Calculated properties

## K2FeF4 (space group I4/mmm)
r2SCAN+U results
electron eff. mass (ab plane): 0.54 m0
electron effective mass along c: 0.62 m0

## V2Te3 (space group P-1)
DFT (r2SCAN) results
density of states at the Fermi energy including spin-orbit interaction: 0.28 per eV per atom

## Cs6AtBr5 (space group C2/m)
hybrid DFT (HSE06) results
theoretical band-gap energy: 4.78 eV

## Ce2HfNbN5 (space group Cmc21)
DFT (r2SCAN) results
heat of formation: -1.64 eV per atom